Cu₄Ni [I4/m], (001) in-plane biaxial strain of +2.4%, no out-of-plane cell relaxation | EAM (force field) (remark: without LO-TO splitting) | top zone-centre optical mode: 218 cm-1
1T-HfSe₂, -1% strain applied along the [112̄0] axis | r2SCAN+rVV10 | E_strained − E_unstrained: 0.981 meV/atom | uniaxial stress (tension positive): -1.237 GPa
Pb₃SeTe₂ [Immm], (001) plane strained biaxially by +2% | PBEsol | calculated lowest direct band-gap energy E_dir: 0.451 eV
GaIr₂Pd [P4/mmm] | LDA | V/N: 13.9 A^3/atom
Na2PdS2 [Cmc21] | LDA | electron band mass: 0.65 mₑ
Si₃Y₂ [Fdd2], constrained to the Sc₂Si₃ lattice | TM | N(E) within ~0.2 eV of E_F: 0.338 states/eV per atom
Ta3AlC2 [P63/mmc], at 4 GPa | PBEsol (remark: without LO-TO splitting) | top zone-centre optical mode: 722 cm-1
As₂Ga₅Sb₃ [Imm2] | r2SCAN | V/N: 26.3 A^3/atom
NiPd₂Sc₃ [P4/mmm], -2% strain applied along the [110] axis | PBEsol (remark: doubtful) | E_strained − E_unstrained: 2.253 meV/atom
anti-rutile NTi₂ | PBEsol | phonon-limited basal-plane resistivity at 300 K: 31.57 μΩ cm | phonon-limited electrical resistivity ρ_c at 300 K: 12.04 μΩ cm | EPC constant λ: 0.311 | electronic mean free path at T = 300 K: 6.474 nm
SrMg2InSn [I4mm] | HSE06 | elastic stiffness c33: 93.50 GPa | elastic stiffness c44: 33.36 GPa | Poisson's ratio (Hill): 0.202 | polycrystalline longitudinal sound velocity: 4.293 km/s | transverse sound velocity v_t of the polycrystalline aggregate: 2.623 km/s | Debye temperature from elastic wave velocities: 283.8 K
MgO₄W [I4₁/a] | PBEsol (remark: doubtful: the cell is unstable against strain in DFT) | elastic stiffness c11: 152.5 GPa | elastic stiffness c12: 78.38 GPa | elastic stiffness c13: 80.11 GPa | elastic stiffness c33: 136.2 GPa | elastic stiffness c44: 5.99 GPa
NaRhTe2 [R3m] | PBEsol | V/N: 25.2 A^3/atom
LiRhS2 [P-3m1] | PBEsol (remark: without LO-TO splitting) | top zone-centre optical mode: 331 cm-1
CaMgRb₂Sb₂ [P4̄m2] | r2SCAN+D3(BJ) | low-frequency dielectric constant: 10.4
Ag₃Ir₂ [R3̄m] | LDA (remark: doubtful: it includes the strain energy of another functional's geometry) | heat of formation: 0.31 eV/atom